{"formula": "isolated slab with 6 metal-atom layers built from bulk ferroelectric Pca21 ZrO₂ in the (001) orientation", "case": "c as the polar axis, each termination takes up 1 HF per cell of area 27 Å², terminations named for their as-cleaved polarity", "xc": "PBEsol on r²SCAN+rVV10 geometries", "remark": "not checked against measurements; the film left that phase as it relaxed, and what it became depends on the search; rough, as the bare film leaves this phase", "reaction energy per HF taken up by the bare film (negative if exothermic) [eV]": -2.540}
{"formula": "a free-standing (100) film of 8 cation layers cut from tetragonal (P42/nmc) HfO2", "case": "indexed on a 3.6 × 3.6 × 5.2 Å cell, with 1 H2O taken up on each face per 37 Å² cell", "xc": "one-shot HSE06 on r²SCAN+rVV10 orbitals and geometries", "remark": "the same calculation in r2SCAN+rVV10 missed its lab check; it may have no barrier to the lower form; rough, as the bare film leaves this phase; only metastable", "reaction energy per H₂O taken up by the bare film (negative if exothermic) [eV]": -1.249}
{"formula": "isolated slab with 8 metal-atom layers built from bulk ferroelectric Pca21 Hf₀.₅Zr₀.₅O₂ in the (101) orientation", "case": "spontaneous polarization along c, Hf/Zr/Hf/Zr plane sequence, top and bottom surfaces each with 4 H₂O added per 37 Å²", "xc": "r²SCAN on r²SCAN+rVV10 geometries", "remark": "the same calculation in r2SCAN+rVV10 missed its lab check; includes the effect of the field from its faces' net charge; it may have no barrier to the lower form; only metastable", "reaction energy per H₂O taken up by the bare film (negative if exothermic) [eV]": -1.321}